{"formula": "otherwise H-passivated Si(110) surface", "case": "reaction SnCl2(g) → SnCl2* (addition to dangling bonds; the Sn atom bridges the two sites) at two bonded surface atoms (bare Si and bare Si), 1.25 nm² simulation cell", "xc": "HSE06-D3(BJ)//r2SCAN+rVV10", "remark": "r2SCAN+rVV10 missed its lab check on barriers; a barrierless path may exist; a lower path may exist", "ΔE‡ (from the adsorbed state) [eV]": 0.20, "energy of the transition state above the separated reactants [eV]": -0.98, "activation energy for the back reaction [eV]": 0.36}
{"formula": "dehydrated amorphous SiO2 with 1.4 free OH groups per nm² and strained, exposed Si atoms", "case": "reaction SiH3Cl → SiH3* + Cl* (opening one of the surface's Si-O bonds), 1.45 nm² periodic slab model", "xc": "rev-vdW-DF2//r2SCAN+rVV10", "remark": "r2SCAN+rVV10 missed its lab check on barriers; an unconfirmed saddle; one patch of a glass that a learned potential made; the slab has a lower form", "barrier height measured from the adsorbed state [eV]": 0.31, "saddle-point energy relative to the isolated reactants [eV]": -0.11}